Calculations on NaCl-type AlN with 25% Be and 25% Zr substitution on the cation sublattice (cell and ions relaxed to zero stress, single Al24Be12Zr12N48 SQS cell) with r2SCAN+rVV10 yield a mean q_B(Al) of 2.52 e, a mean q_B(Zr) of 2.37 e, a mean q_B(Be) of 1.73 e and a mean q_B(N) of -2.29 e. Calculations on Mo(NH2)(PF3)3_ads → Mo(NH2)(PF3)2_ads + PF3_ads on Mo2N(001) (β phase, Mo/N surface termination) with harmonic transition-state theory on optB88-vdW//rev-vdW-DF2 (remark: the same calculation in rev-vdW-DF2 missed its lab check on barriers; further bonds break past the saddle) yield a log10 of the rate constant of the forward reaction in s⁻¹ at 200 °C of 2.3, a log10 of the rate constant of the forward reaction in s⁻¹ at 300 °C of 4.0, a log10 of the rate constant of the forward reaction in s⁻¹ at 400 °C of 5.2 and a base-10 logarithm of the per-site reverse rate constant in s⁻¹ at 300 °C and unit coverages of 6.7. With transition-state theory on r2SCAN+rVV10, we obtain for the reaction Si-O + NH3 → Si-NH2 + H-O of one molecule with one Si-O bond in Zn2SiO4 (amorphous) (at one 1.6 Å bond between the attacked Si (bonded to 4 O) and the leaving O (bonded to 1 Si and 1 Zn, bond angle 109°), selected for its low transition state) (remark: not checked against measurements; a learned potential made the glass; other bonds change too; may be several orders of magnitude too high; the search is unsure in glasses with a metal; leaves out any barrier to the bond's final parting; includes a lasting rearrangement of the glass; no tunnelling or back reaction) a log₁₀ of the pseudo-first-order rate constant per bond in s⁻¹, in equilibrium with gas at 1 bar and 25 °C of -4.7. With r2SCAN ΔSCF on r2SCAN+rVV10 geometries, we obtain for a C atom (bonded to 2 H, N and C; one of 4 alike) of intact adsorbed Hf(NEtMe)4 on Mo(110), with half a layer of O in threefold hollows (2×1) (coverage 0.55 per nm²) (remark: not checked against measurements; at best metastable, as a reacted form is lower) a core-level C 1s binding-energy shift (relative to C bonded to 2 H, N and C in gaseous Hf(NEtMe)4, after adding the adsorbate-free surface's work function) of -0.88 eV, an initial-state part of the C 1s shift (relative to C bonded to 2 H, N and C in gaseous Hf(NEtMe)4, after adding the adsorbate-free surface's work function) of 1.00 eV and a final-state (screening) part of the C 1s shift (relative to C bonded to 2 H, N and C in gaseous Hf(NEtMe)4, after adding the adsorbate-free surface's work function) of -1.88 eV.